crystal & symmetry & system & method & remark & result \\
\hline
triclinic CuTa2O6 (copper(II) tantalate) & P-1, no. 2 & (001) facet, film 11.9 angstroms in thickness & DFT-PBEsol & not the ground state & electron affinity 4.28 eV \\
tetragonal K3OBr & P4/mbm, no. 127 & (100) facet, film 10.9 angstroms in thickness & DFT-r2SCAN & - & surface energy 0.30 J/m² \\
V3MoGe8 & Immm & - & PET-OMAD-S (machine-learned potential) & - & bulk modulus 146 GPa \\
LaRhP & I41md & (110) surface, 5.8 Å film & optB88-vdW & - & density of states within about 0.2 eV of the Fermi level 0.619 states/eV per atom \\
orthorhombic iron aluminum silicide (Fe5Al2Si) & Fmmm, no. 69 & substitutional Ge on the Al site (Ge_Al), 1-in-8 replacement & PET-OMat-S (machine-learned potential) & - & substitution energy 0.54 eV \\
Ti3Se & Pm-3n & - & DFT-PBEsol & - & formation energy -0.47 eV per atom \\
RuRh2Co & P4/mmm & (110) surface, 3.7 Å film & DFT (LDA) & - & work function 5.35 eV \\
Nb3S5 & P1 & Ti substituting for Nb (site 3 of 6), 1 in 12 & DFT-PBEsol & - & substitution energy -0.16 eV \\